Calculated properties

Within DFT-r2SCAN, NiGaV3Se8 [R3m] (at 600 K) is found to have a median free path (heat carriers) of 24 nm, a median speed (heat carriers) of 2.3 km/s and a median lifetime (heat carriers) of 8.9 ps.
Within HSE06 with spin–orbit coupling, holes in MgHgSn2As4 [I-4] is found to have a Seebeck coefficient at 900 K (doping 1e+18 per cm³) of -64 μV/K, a Seebeck coefficient at 900 K (doping 1e+19 per cm³) of 388 μV/K, a Seebeck coefficient at 900 K (doping 1e+20 per cm³) of 252 μV/K and a Seebeck coefficient at 900 K (doping 1e+21 per cm³) of 110 μV/K.